DFT results

We ran r2SCAN+rVV10 on a free-standing 2D crystal of In3Ga3SSe5 (space group Cm, monoclinic) (1L) and found that its cleavage energy is 0.24 J/m^2.
When a free-standing 2D crystal of SnGeS2Se2 (space group Cm, monoclinic) (4 monolayers) is calculated with HSE06+D3, the cleavage energy is 0.24 J/m^2.
We ran r2SCAN+D3(BJ) on a sheet of SrCaI4 (space group P2/m) (2 layers) and found that its cleavage energy is 0.16 J/m^2.
When a free-standing 2D crystal of Hf3PtSe8 (space group C2/m, monoclinic) (1L) is calculated with PET-OMAD-S+D3(BJ) (machine-learned potential), the cleavage energy is 0.69 J/m^2.
When a free-standing 2D crystal of δ-GaSe (3 monolayers) is calculated with MACE-MPA-0+D3(BJ) (machine-learned potential), the cleavage energy is 0.34 J/m^2.
We ran rVV10 on a free-standing 2D crystal of CaBi2S4 (space group R-3m, rhombohedral) (1L) and found that its cleavage energy is 0.36 J/m^2.
When a free-standing 2D crystal of Hf2SeTe3 (space group Pm, monoclinic) (1L) is calculated with r2SCAN+D3(BJ), the cleavage energy is 0.33 J/m^2.
We ran HSE06+D3 on a free-standing 2D crystal of Zr2TiSn2Se10 (space group C2/m, monoclinic) (1L) and found that its cleavage energy is 0.23 J/m^2.
When a free-standing 2D crystal of MoVSeTe3 (space group C2/m, monoclinic) (4 monolayers) is calculated with rVV10, the cleavage energy is 0.49 J/m^2.
We ran r2SCAN+D3(BJ) on a free-standing 2D crystal of InSnSe3 (space group P-31m, trigonal) (1L) and found that its cleavage energy is 0.26 J/m^2.
We ran r2SCAN+D3(BJ) on a free-standing 2D crystal of O3-NiO2 (1L) and found that its cleavage energy is 0.34 J/m^2.
We ran rVV10 on a free-standing 2D crystal of O3-CoO2 (4 monolayers) and found that its cleavage energy is 0.48 J/m^2.
We ran rVV10 on a free-standing 2D crystal of MnTa2S6 (space group C2/m, monoclinic) (1L) and found that its cleavage energy is 0.43 J/m^2.
When a free-standing 2D crystal of Pt2SSe2Te (space group P2_1, monoclinic) (1L) is calculated with r2SCAN+rVV10, the cleavage energy is 0.38 J/m^2.
When a sheet of ScSbSe2Te (space group Cm) (2 layers) is calculated with r2SCAN+D3(BJ), the cleavage energy is 0.34 J/m^2.
We ran rev-vdW-DF2 on a sheet of Ga2TeS (space group P-3m1) (2 layers) and found that its cleavage energy is 0.25 J/m^2.